Calculated properties

Formula & Space group & System & Functional & Volume per atom [A^3/atom] \\
\hline
Al1 N1 Ti3 & Pm3̄m, no. 221 & +3.6% uniaxial deformation along [001] & r2SCAN-L & 14.0 \\
N2 Se2 Sr5 & C2/m, no. 12 & - & r2SCAN & 26.6 \\
In1 S1 Sc2 & R3̄m, no. 166 & - & r2SCAN+D3(BJ)-ATM & 20.6 \\
Al8 Gd2 Ge4 Hg1 Pt1 & C2/m, no. 12 & - & SevenNet-l3i5 (machine-learned potential) & 20.4 \\